Computed values

compound, symmetry, case, functional, remark, result
Σ13 (001) twist grain boundary in fcc Al, -, -, LAK + Landauer transport, the same calculation in r2SCAN missed its lab check, resistance–area product (RA) 0.247 fΩ m²; electron reflection coefficient R (mean) 26.2 %; area-normalized Landauer conductance 1.061 ×10¹⁵ S/m²
4H-SiC, -, "O_C-F_i, 4H polytype, charge 0, spin 1/2, on the quasi-cubic site of C, about Cs symmetry, nucleus: C with 4 Si at 1.87 to 1.89 Å, 4.46 Å from the atom with the most spin, mean of 2 alike", HSE06, -, isotropic ¹³C hyperfine coupling constant 33.5 MHz; b(¹³C) (where A∥ = a + 2b) 1.06 MHz; Voronoi atomic spin population ρ 0.014 electrons; integrated s spin density inside the atomic PAW sphere 0.004 electrons; integrated p spin density inside the atomic PAW sphere 0.005 electrons
C_i near the SiO2/4H-SiC interface on the polar c-plane faces, -, "SiO2/4H-SiC interface #2 (C-face, (000-1)), 0.9 Å on the amorphous SiO2 side, neighbours 2 O + 1 Si for q = +1 and 2 O + 2 Si for q = -2", r²SCAN, one site in one model; one charge is only metastable; includes a wider rearrangement of the stack; the defect moves or rebonds away from this site; the same calculation in HSE06 missed its lab check, thermodynamic charge-state transition energy (+1/0) measured from the valence band top of 4H-SiC -0.59 eV
"monoclinic HfO2, space group P21/c, doped with barium (3.12% of cation sites) and containing 1.56% compensating oxygen vacancies", -, "Hf31BaO63 SQS supercell, one configuration, matched to the polar phase's (111) plane at +1% biaxial strain, own lowest-energy orientation", HSE06 on r2SCAN+rVV10 geometries, not checked against measurements, "highest occupied level relative to that of the polar Pca2_1 film, aligned at the anions -0.02 eV; E_CBM − E_CBM(polar Pca21 film), aligned at the anions -0.05 eV"
Hf dopant on the Ti sublattice at the (100)-plane 180° domain wall in tetragonal BaTiO3, -, "SrTiO3-clamped a and b axes, net charge 0 on the defect, crystal coordinates (0.5, 0.5, 0.5) in the non-polar parent cell, defect density on the wall 1 per 65 Å², wall moving as a whole flat front", r2SCAN+rVV10, not checked against measurements, "migration barrier for the domain-wall step through the defect, easier direction 0.165 eV; energy barrier for the DW to step through the point defect, hard direction of motion 0.165 eV; overall energy barrier for the domain wall to pass the defect, easier direction 0.323 eV; overall barrier to wall passage through the defect, higher-barrier direction 0.323 eV; pristine-wall migration barrier for the same area of wall 0.296 eV"
α-quartz SiO2, P3221, "Ga on Si's site next to N on O's site, charge +1, spin 1/2, about C1 symmetry, nucleus: O with 1 Si at 1.60 Å and 1 Ga at 1.77 Å, 2.67 Å from the atom with the most spin", r2SCAN on HSE06 geometries, -, electric quadrupole interaction constant eQV_zz/h of O-17 -4.52 MHz; Voronoi atomic spin population ρ 0.011 electrons
Ir on Zr's site in amorphous ZrB2, -, mean over sites, RPBE on r2SCAN geometries, not checked against measurements; a learned potential made the glass; some hops don't start from their lowest state; sites were chosen for an easy hop of the host's atom, jump barrier into an adjacent zirconium vacancy 1.32 eV
an adlayer of CN on Si-terminated NbSi2(10-12), -, 1.53 nm² cell, rev-vdW-DF2, -, eΦ at an adsorbate coverage of 5.2 per nm² 5.17 eV; average Bader charge per adsorbate at a coverage of 5.2 nm⁻² -1.87 e; eΦ at an adsorbate coverage of 6.5 per nm² 5.14 eV; average Bader charge per adsorbate at a coverage of 6.5 nm⁻² -1.77 e
"Cl-terminated Si(100)-(2×1), one Cl per dimer atom", -, "etch step (*Si)2(*SiCl)GeCl + HCl(g) → (*Si)(*SiCl)GeCl2 + *SiH (HCl breaking the Ge-Si back bond; Ge in place of the reacting Si atom), 1.18 nm^2 surface supercell", RPBE//r2SCAN+rVV10, not checked against measurements, initial-state adsorption energy E_ads (negative values indicate binding) 0.05 eV; reaction energy relative to the separated reactants 1.21 eV
rutile TiO2 with 1 Si for Ti in 16 formula units, -, "stress-free, space group Fmmm, the ideal rutile cell's axes a ≤ b", LDA, not checked against measurements, lattice parameter a 4.529 Å; b-axis lattice constant 4.529 Å; cell parameter along the c axis 2.907 Å; V_cell/Z 29.81 Å³; max. cell-angle deviation from 90° 0.1 deg
β-Si3N4, -, "point defect Sn_Si, N↑ − N↓ equivalent to 0 μB at q = 0 and 1 μB at q = -1", HSE06, one charge is never the lowest (negative U); such energies were too low in their lab check, vertical electron photoionization energy of the defect in charge state -1 2.27 eV; vertical emission energy for recombination of a valence band hole with the defect in charge state -1 3.49 eV
low-density non-crystalline InGaZnO4 (mass density 5.53 g/cm³), -, O atom (of those within 4 Å) whose 1s level changes most at an O vacancy (charge +2), r2SCAN with half a core hole, such values missed their lab check; a learned potential made the glass; some sites include a lasting rearrangement of the glass, "mean O K-edge XAS centroid shift over 16 sites, relative to the same atom in the defect-free structure -0.11 eV; O K-edge absorption centroid shift relative to the same atom without the defect, minimum over 16 sites -0.60 eV; shift in the center of gravity of the O K-edge absorption spectrum relative to the same atom in the defect-free structure, highest value among 16 sites 0.59 eV; site-to-site variation in the centroid shift of the oxygen K-edge absorption spectrum (1σ, 16 sites) 0.25 eV"
monoclinic HfO2, "P21/c, no. 14", "point defect V_Hf, N↑ − N↓ equivalent to 1 μB at q = -3 and 0 μB at q = -4", HSE06, "one charge is never the lowest (negative U); the carrier changes its orbital on the way; the host also self-traps holes; from an extrapolated curve; such barriers missed their lab check, and real ones can be far lower", "hole capture barrier Eb (classical, CCD, initial charge state q = -4) 0.06 eV"
amorphous TiO2 with 4.1 OH per nm², -, "reaction [C6H6N]* + MoO2Cl2 → Cl* + [C6H6N]MoO2Cl at a full inhibitor layer of aniline (bound by aniline + OH* → C6H6N* + H2O; 2.7 per nm²), less one molecule per cell,, 1.46 nm² cell", rev-vdW-DF2//r2SCAN+rVV10, not checked against measurements; a higher saddle may lie on the way; an unconfirmed saddle; one patch of a glass that a learned potential made, apparent activation energy relative to the separated reactants -0.59 eV; reaction barrier from the adsorbed state 0.60 eV
the reaction 5 MoO2Br2(g) + 18 SiHCl3(g) + 18 H2(g) → Mo5Si3(s) + 5 SiBr2(g) + 10 SiO(g) + 54 HCl(g), -, -, ωB97M(2) with measured sublimation enthalpies and rev-vdW-DF2's formation energy of the solid, the same calculation in ωB97M-V missed its lab check, enthalpy of reaction at 298 K 51.36 eV
the reaction Mo(C6H6)2* → Mo(cyclo[CCHCHCHCHCH])(C6H6)* + H* on Mo(110) precovered with 1.7 C6H6 per nm², -, 1.75 nm² cell, r2SCAN+rVV10//rev-vdW-DF2, the same calculation in rev-vdW-DF2 missed its lab check on clean surfaces' barriers, "activation energy from the adsorbed reactant 0.74 eV; ΔΔE_TS (covered − clean, each vs. gas phase) 0.53 eV"